crystal & symmetry & theory & volume per atom [Å^3/atom] \\
\hline
intermetallic ScZr$_{3}$Sn$_{2}$ & P$\bar{4}$m2 & r2SCAN & 23 \\
copper germanide (Cu$_{3}$Ge) & I4/mmm & r2SCAN & 12 \\
chromium phosphide (CrP$_{4}$) & C2/c & r2SCAN & 16 \\
cesium rubidium copper chloride (CsRb$_{2}$Cu$_{2}$Cl$_{6}$) & C2/m & r2SCAN+rVV10 & 32 \\
intermetallic La$_{2}$CoZn$_{16}$ & R3m & r2SCAN & 16 \\
intermetallic WNi$_{6}$Zn & P4/mmm & r2SCAN & 11 \\
chromium iron platinum nitride (CrFe$_{2}$PtN) & P4/mmm & r2SCAN & 12 \\
CaInAl & P-6m2 & r2SCAN & 25 \\